Simulation summary

formula  space group  system  method  remark  result
intermediate of the gas-phase reaction Mo(N(CH3)2)4 + cyclo[NHSiH2NHSiH2] → Mo(NHSiH2NHSiH2N(CH3)2)(N(CH3)2)3  -  singlet, whose only reacting bonds are the old Mo-N and the old Si-N and the new Si-N, off the path; second reactant: a molecular model of a silazane ring of two Si; surface modeled: silicon nitride  r2SCAN-D4//ωB97X-D3(BJ)  not checked against measurements; a structure keeps a stray imaginary mode  ΔH_298 with respect to the isolated reactants -38.1 kJ/mol
N substituting for O at the (011) twin boundary in monoclinic HfO2  -  substituting for O 1.9 Å from the boundary plane, charge -1, one solute atom per 1.13 nm²  r²SCAN  not checked against measurements; no finite-size charge correction; the two grains differ in potential  bulk-to-segregation-site energy difference for the solute, substitutional in bulk HfO2 as reference (negative = exothermic segregation) -0.33 eV
the reaction NbI5* → NbI4* + I* on Si-terminated NbSi2(10-12) precovered with 13.7 Si per nm²  -  1.53 nm² cell  harmonic transition-state theory on optB88-vdW//rev-vdW-DF2  the same calculation in rev-vdW-DF2 missed its lab check on clean surfaces' barriers; the layer has a lower arrangement that the search missed; the barrier may be too high, as the path starts above the reactants' lowest state; no saddle was found on the path; may be too fast, as any rise to the separated fragments isn't counted  common logarithm of the reaction probability per molecule striking the surface from the gas at 300 °C 0.0
A-type La2O3  -  Bi_La, net spin 1 μB at charge -1 and 0 μB at charge -2  HSE06 + one-dimensional multiphonon theory  one charge is never the lowest (negative U); the same atoms are lower as another defect; depends on where the coupling is taken; such values missed their lab check badly, and real capture can be far faster  electron-capture cross section of the -1 charge state at room temperature, direct multiphonon process 1e-16 cm²; electron-capture cross section of the -1 charge state at 150 K, direct multiphonon process 3.4e-17 cm²; electron-capture cross section of the -1 charge state at 450 K, direct multiphonon process 1.7e-16 cm²; direct multiphonon electron capture coefficient at room temperature for the defect in charge state -1 1.2e-09 cm³/s; E_a of the electron capture cross section around 300 K, defect initially in charge state -1 0.04 eV
atomic H adsorbed on Al-terminated Al3Ti(110) precovered with 10.0 Cl per nm²  -  1.4 nm² cell  rev-vdW-DF2  the surface itself rearranges; an adsorbed state may be short-lived; the layer has a lower arrangement that the search missed; may include a further rebuilding of the surface  shortest interfacial H–Al bond, adsorbate H to surface Al 1.82 Å; shortest interfacial H–Ti bond, adsorbate H to surface Ti 1.83 Å
θ-Al2O3  -  V_O-V_O, charge -1, spin 1/2, on the O site with 3 Al at a mean 1.83 Å and the O site with 3 Al at a mean 1.79 Å, about C1 symmetry, nucleus: Al with 3 O at 1.81 to 1.91 Å, 2.93 Å from the atom with the most spin  r2SCAN on HSE06 geometries  the isotropic part lacks core polarization  ²⁷Al Fermi contact coupling A_iso 31.7 MHz; ²⁷Al dipolar hyperfine coupling b (A_∥ = a_iso + 2b) 16.0 MHz
the reaction Ti(CH3CH(CH3)O)3(CH3C(CH3)O)* → Ti(CH3CH(CH3)O)3* + CH3C(CH3)O* on Si/Ti-terminated C54-TiSi2(131) (axes a < b < c)  -  -  RPBE//rev-vdW-DF2  this method puts whole depositions too far uphill  surface reaction energy ΔE, each adsorbate in its own cell -1.87 eV
reaction Ni(CH3C(CH2)CH3)(tmeda)Cl* → Ni(tmeda)Cl* + CH3C(CH2)CH3* on Al-terminated NiAl(100)  -  tmeda: tetramethylethylenediamine  harmonic transition-state theory on RPBE//rev-vdW-DF2  no saddle, as the path falls straight to the products; a reactant or product has no intact minimum  lg(k_rev/s⁻¹) at 300 °C, site-normalised, unit coverages -2.8
OH-terminated m-ZrO2(-111) (4.5 bridging OH nm⁻²)  -  surface O atom (bonded to 2 Zr, and to Zr of the adsorbate; 0.3 Å below the adsorbate-free surface's top heavy atom; one of 2 alike) beside the adsorbed product of the step O-H* + (O)2Zr(C5H5)(NMe2)* → (O)3Zr(C5H5)* + HNMe2 (earlier: ZrCp(NMe2)3 binds at O-H and loses NMe2 as HNMe2, then the grafted group loses NMe2 as HNMe2 to another O-H), coverage 0.75 per nm²  PBEsol ΔSCF on r2SCAN+rVV10 geometries  its lab check passed, but had no case like this; the product may have lower forms  O 1s binding energy (referenced to the vacuum level of the adsorbate-free surface, calibrated to one measured line) 534.99 eV; O 1s core-level shift with respect to the substrate line 0.16 eV
La- and Nb-codoped o-ZrO2 (Pca2₁), La at 6.25% and Nb at 6.25% of the cation sublattice  -  (001) film at 0% biaxial strain, one quasi-random Zr28La2Nb2O64 cell, uniform polarization reversal with oxygen crossing the cation planes, through Pbcm  PBEsol  not checked against measurements  energy barrier for polarization reversal 124.8 meV per formula unit; E_reversed − E_initial (dopants fixed in place) 0.8 meV per formula unit; half the switched polarization along c 67.8 μC/cm²
amorphous In-Zn oxide (In:Zn = 1:2)  -  In atom (neighbours O at 2.02, 2.06, 2.11, 2.25 and 2.27 Å; nearest metal Zn at 3.14 Å; 2.31 Å from the defect) at an O vacancy (charge +2; the missing O was bonded to 2 In and 2 Zn; nearest metals Zn at 1.7 Å, In at 2.2 Å, In at 2.3 Å, Zn at 2.9 Å and Zn at 3.2 Å)  HSE06 on r2SCAN geometries  such values missed their lab check, which had only other elements; a learned potential made the glass  C_Q (e²qQ/h) of ¹¹⁵In 194 MHz; EFG asymmetry parameter η 0.32
4H-SiC  P63mc, no. 186  complex formed by vanadium incorporated on the Si sublattice and interstitial H, 4H polytype, charge -1, spin 1/2, on the hexagonal site of Si, about Cs symmetry, nucleus: Si with 4 C at 1.87 to 1.92 Å and 1 H at 1.92 Å, 2.98 Å from the atom with the most spin, mean of 2 alike  DD-PBE0 on HSE06 geometries  a mean over unlike nuclei or directions  net unpaired spin inside the atomic Voronoi polyhedron 0.008 electrons
substitutional F on the O site in amorphous Ga-Zn-O (Ga:Zn = 2:1)  -  at an O site originally bonded to Ga at 1.89 Å, Ga at 1.93 Å, Ga at 1.96 Å  DD-PBE0  a learned potential made the glass; not checked against measurements; one site in one model; includes a lasting rearrangement of the glass  Fermi level, counted upwards from the conduction band minimum, at which the ion takes two electrons and parts into a neutral O vacancy and a distant ion (charge +1) -0.01 eV
rhombohedral ZnInGaO4  R3m, no. 160  Fe_i, ordered model, charge +3, 5 unpaired electrons, no free-carrier scattering, 1e20 defects/cm³  HSE06 (partly with r2SCAN force constants) + T-matrix and Boltzmann transport  the same calculation in r2SCAN missed its lab check on dopants that give free carriers; the defect's scattering is probably a little low; leaves out scattering by the defect's spin or reorientation; the real, disordered material conducts heat much less well  mode-averaged phonon-defect scattering rate at 1.5 THz with only the interatomic force constants (IFCs) perturbed 10 ns⁻¹
(10-10) surface of AlN, capped with one NH2 per top-layer Al and one H per top-layer N, after uptake of 2.2 HF per nm²  -  removal of one surface atom as NH3(g), 0.93 nm² cell  HSE06//r2SCAN+rVV10  not checked against measurements; an upper bound  lowest-energy removal cost among the sites examined, any ligands taken off the surface 0.29 eV
reaction of InCl2F with HF to form InClF2 and HCl in the gas phase  -  -  collision-limit rate theory on ωB97M-V//ωB97X-D3(BJ)  this method missed its lab check on rates; no saddle was found, and the real rate may be far lower  upper bound on log10(k_∞/cm³ molecule⁻¹ s⁻¹) at 100 °C -17.0; upper bound on log10(k_∞/cm³ molecule⁻¹ s⁻¹) at 200 °C -15.3; upper bound on log10(k_∞/cm³ molecule⁻¹ s⁻¹) at 300 °C -14.2; upper bound on log10(k_∞/cm³ molecule⁻¹ s⁻¹) at 400 °C -13.4